Ir in Fm-3m, Ti-N pair (Ti on Ir's site and interstitial N), 108-site supercell, 1.87 Å apart, sharing no host neighbours, N beside 3 Ir by r²SCAN → closest N-Ir contact 1.90 angstrom